First-principles data

r2SCAN meta-GGA gives As4 Fe1 Rh1 (P2/m, monoclinic) a calculated band gap of 0.0 eV.